Calculated properties

formula	space group	system	theory	strain perpendicular to the (001) plane [%]
t-LaNbO4	-	-0.8% biaxial strain in the (001) plane	r2SCAN	0.719
tetragonal LiAgGa2S4	I-42m, tetragonal	-1.2% biaxial strain in the (001) plane	HSE06	1.253